Simulation summary

Crystal  Case  Functional  Remark  Difference in vacancy-mediated diffusion activation energy from Ru self-diffusion, taken as barrier difference less vacancy binding energy [eV]
substitutional antimony on an ruthenium site in a-Ru50Ti50  unweighted average over sites  RPBE on r2SCAN geometries  the same calculation in r2SCAN missed its lab check; a learned potential made the glass; some hops end in hardly any well; sites were chosen for an easy hop of the host's atom  -0.63
V-for-Ru substitution in amorphous Ru70Ta30  unweighted average over sites  r²SCAN  this method missed its lab check; a learned potential made the glass; sites were chosen for an easy hop of the host's atom  -0.30
Li on Ru's site in amorphous Ru70Ta30  mean over sites  r²SCAN  this method missed its lab check; a learned potential made the glass; only 2 sites gave a value; sites were chosen for an easy hop of the host's atom  -0.49
substitutional tantalum on an ruthenium site in a-Ru72B28  unweighted average over sites  PBEsol on r2SCAN geometries  the same calculation in r2SCAN missed its lab check; a learned potential made the glass; some hops differ from the host atom's; only 2 sites gave a value; sites were chosen for an easy hop of the host's atom  -0.54